Computed values

barium monoferrite (BaFe₂S₄), (001) in-plane biaxial strain of +0.8% by r2SCAN+rVV10 -> net moment 0.0 μB/atom
CoNi₃B₂ (cobalt nickel boride) (C2, monoclinic), (100) in-plane biaxial strain of -3.6% by DFT (PBE) -> net moment 0.0 μB/atom
B2 FeRh (Pm-3m) by DFT (PBE) -> net moment 2.1 μB/atom; vs measured: saturation moment per atom 1.85 μB (CsCl-type, polycrystal, 52.0 at.% Rh; high-temperature ferromagnetic phase, extrapolated to 0 K, magnetization)
Tl2NiAlF7 (Imma) by PBE+U -> net moment 0.0 μB/atom
MnFeCo (I4mm) by r2SCAN meta-GGA -> net moment 2.5 μB/atom
Fe₄GaS₈ (iron gallium sulfide) (F-43m, cubic) by DFT (PBE) (remark: not the ground state) -> net moment 0.5 μB/atom
Cr₂HF (P-4m2, tetragonal), P = 6 GPa by r2SCAN meta-GGA (remark: not the ground state) -> net moment 1.4 μB/atom
TaV₂MoO₆ (tantalum vanadium molybdenum oxide) (R3, rhombohedral), +1% [0001] uniaxial strain by DFT (PBEsol) -> net moment 0.3 μB/atom
Fe6AgNi (P-6m2) by revTPSS -> net moment 1.9 μB/atom
VOTe (Cmmm, orthorhombic) by DFT (PBEsol) -> net moment 0.5 μB/atom
HfTi2VO8 (Cmmm), -1.6% biaxial strain in the (010) plane by DFT (PBE) -> net moment 0.1 μB/atom
FeCo₉ intermetallic (P-6m2, hexagonal) by WC -> net moment 1.6 μB/atom
Ni (I4/mmm, tetragonal) by DFT-LDA -> net moment 0.0 μB/atom; vs measured: Ni (fcc, Fm-3m): saturation moment per atom 0.6 μB
VSeTe, sheet, +2% uniaxial strain along a shortest lattice vector by DFT (PBEsol) -> net moment 0.3 μB/atom
LiMg₆MnO₈ (lithium magnesium manganese oxide) (P4/mmm, tetragonal) by DFT (PBE) -> net moment 0.3 μB/atom
K₂CrMnF₁₀ (potassium chromium manganese fluoride) (Pmc2₁, orthorhombic) by r2SCAN meta-GGA -> net moment 0.4 μB/atom